Calculated properties

Crystal, Symmetry, Case, Functional, Remark, Defect formation energy E^f for a mid-gap Fermi level [eV], Favoured charge state with the Fermi energy at the middle of the band gap [e]
zinc-blende CdS, "F-43m, No. 216", "scandium-on-cadmium substitution, using elemental reference phases for the atomic chemical potentials", r²SCAN with HSE06 band edges, not checked against measurements, -3.17, 1